{"compound": "Zn2BiSb3", "space_group": "P212121", "method": "r²SCAN+rVV10", "mass density [g/cm³]": 6.18, "atomisation energy per atom [eV atom⁻¹]": 2.38}